DFT results

We ran r2SCAN meta-GGA on SrMg3Zn3 [P63/m] and found that its mean Bader basin volume (Sr) is 18.9 Å³, its mean Bader basin volume (Mg) is 12.1 Å³ and its mean Bader basin volume (Zn) is 33.1 Å³.